Simulation summary

crystal; space group; case; theory; remark; result
4H-SiC; P6_3mc; B-Ge pair (B_C–Ge_Si); HSE06; -; "net spin moment (charge 0) 1 μB; net spin moment (charge -1) 0 μB"
CuAu-ordered Ga0.5Al0.5N; -; vanadium replacing Ga; r²SCAN with HSE06 band edges; -; "zero phonon line (hole capture at charge 0) 2.37 eV; relaxation energy (hole capture at charge 0) 0.76 eV; mean phonon energy (hole capture at charge 0) 80 meV; lower bound on the Huang Rhys factor (hole capture at charge 0) 9.5; classical barrier to nonradiative capture (hole capture at charge 0) 0.86 eV; emission peak if radiative (hole capture at charge 0) 1.61 eV"
orthorhombic Cs1 Se3 Tb1 Zn1; Cmcm; missing Se atom (V_Se), site 8f at 0 0.38 0.56; DD-RSH-CAM; "further charges may be stable; 4f levels left out"; "transition level above valence band (+2/+1) 1.76 eV; transition level below conduction band (+2/+1) 1.82 eV; transition level above valence band (+1/0) 1.85 eV; transition level below conduction band (+1/0) 1.73 eV"
α-La2S3; -; interstitial H atom (H_i), in the growth that favours it most; r²SCAN+rVV10 with HSE06 band edges; -; "formation energy with Fermi level at valence band top (charge +1) -0.16 eV; formation energy with Fermi level at valence band top (charge -1) 2.59 eV"